DFT results

tetragonal LaTaO₄ (lanthanum orthotantalate) [P-4m2] by r2SCAN → calculated E_g 2.39 eV
Li4H3O3I [P21/m] by PBE → electron effective mass 0.49 m₀
rhombohedral ScY₂AlO₆ [R3], in the unit cell of ScIn₂AlO₆ by r2SCAN → calculated lowest direct band-gap energy E_dir 5.339 eV
tetragonal KGdIr₂S₆ [P4/mmm] by PBE → crystallographic density D_x 6.271 g cm⁻³, mean nearest-neighbour (NN) spacing 2.518 Å, unit-cell edge length a 4.595 Å, cell length c 9.695 Å, average distance from the Ir site to its first coordination shell 2.236 Å
tetragonal perovskite monostrontium ruthenate [I4/mcm] by WC (remark: doubtful: it includes the strain energy of another functional's geometry) → relative energy E_rel (reference: Cmcm structure) -27.01 meV/atom
trigonal ordered Al₀.₅In₀.₅As [P-3m1] by LDA → volume 23.7 A^3/atom
monoclinic ordered Mg₀.₅Zn₀.₅O [Cm], (010)-plane biaxial strain: +1% by HSE06@PBE → calculated E_g 3.57 eV [measured: Mg0.5Zn0.5O (alloy): band gap = 4.5 eV (film)]
monoclinic ordered In₀.₅Ga₀.₅P₀.₅As₀.₅ [Cm], uniaxially strained by +1.5% along [010] by PBE0@PBE → calculated lowest direct band-gap energy E_dir 1.758 eV